DFT results

Q: What does hybrid DFT (HSE06) give for MgCdZn2S4 (Amm2)?
A: The theoretical band gap is 3.04 eV.

Q: What does hybrid DFT (HSE06) give for CsKSb2SSe3 (P1)?
A: The highest zone-centre vibration of the computed cell is 333.0 cm⁻¹ and the energy of mixing from K2Sb2SSe3 and Cs2Sb2SSe3 in the P1 structure is 17.00 meV/atom.